Calculated properties

Q: What does r2SCAN give for monoclinic SrC$_{3}$I in P2$_{1}$/m, #11?
A: The ΔE$_{f}$ is -0.61 eV/atom.

Q: What does HSE06+D3 give for tetragonal ZnCd$_{3}$Te$_{4}$ in I$\bar{4}$2m, #121?
A: The ΔE$_{f}$ is -0.48 eV/atom.

Task: estimate the r2SCAN result for cubic ZnAgSb in P$\bar{4}$3m, #215.
Answer: ΔE$_{f}$ 0.04 eV/atom

Task: estimate the r2SCAN result for orthorhombic NbCuCs$_{2}$Te$_{4}$ in Fddd, #70.
Answer: ΔE$_{f}$ -0.84 eV/atom

Task: estimate the r2SCAN+rVV10 result for rhombohedral IrPt$_{3}$NaCs$_{2}$Te$_{6}$ in R$\bar{3}$m, #166.
Answer: ΔE$_{f}$ -0.70 eV/atom

Q: What does r2SCAN give for Zr-umbite (K$_{2}$ZrSi$_{3}$O$_{9}$·H$_{2}$O)?
A: The ΔE$_{f}$ is -2.73 eV/atom.

Q: What does rev-vdW-DF2 give for tetragonal Hg$_{2}$Mg$_{2}$Te$_{3}$I$_{2}$ in I$\bar{4}$m2, #119?
A: The ΔE$_{f}$ is -0.56 eV/atom.

Task: estimate the r2SCAN+U result for Cu2MoO4 in I-42d.
Answer: ΔE$_{f}$ -1.30 eV/atom